Q: What does hybrid DFT (HSE06) give for PbCu2GeS4 [P3_121]?
A: The net spin moment is 0.00 Bohr magnetons per atom.

Task: estimate the r²SCAN+rVV10 result for NaBiTeSe [R3m].
Answer: net spin moment 0.00 Bohr magnetons per atom